Simulation summary

1. S<sub>2</sub>Br<sub>2</sub> (sulfur monobromide) (Aea2): r2SCAN+rVV10 net moment 0.00 μB per atom
2. BaPbVI6 (R3): PBE net moment 0.33 μB per atom
3. SbOCl<sub>5</sub> (R3): r2SCAN+D3 net moment 0.00 μB per atom
4. Pt<sub>3</sub>RbB<sub>2</sub> (P6/mmm): PBE net moment 0.00 μB per atom
5. MnNa<sub>4</sub>OF<sub>4</sub> (R3m): r2SCAN+U net moment 0.00 μB per atom
6. Pb<sub>2</sub>BaO<sub>3</sub> (Cm): r2SCAN+rVV10 net moment 0.00 μB per atom
7. Al<sub>6</sub>K<sub>4</sub>O<sub>11</sub> (R3): r2SCAN net moment 0.00 μB per atom
8. GeSiF<sub>8</sub> (P-43m): rev-vdW-DF2 net moment 0.00 μB per atom
9. SnGd<sub>2</sub>Se<sub>4</sub> (Fdd2): r2SCAN net moment 0.00 μB per atom
10. Bi<sub>3</sub>PbO<sub>4</sub>Te<sub>2</sub> (Amm2): r2SCAN net moment 0.00 μB per atom
11. K<sub>2</sub>UO<sub>4</sub> (potassium monouranate) (I4/mmm): r2SCAN+rVV10 net moment 0.00 μB per atom
12. Rh3HgPb2 (P6/mmm): r2SCAN net moment 0.00 μB per atom
13. NiSiP<sub>2</sub> (P-4m2): r2SCAN net moment 0.00 μB per atom
14. FeO (C2/c): HSE06 net moment 0.00 μB per atom
15. BaNaSb (P4/nmm): r2SCAN net moment 0.00 μB per atom
16. InTl<sub>3</sub>As<sub>2</sub> (P-1): r2SCAN+rVV10 net moment 0.00 μB per atom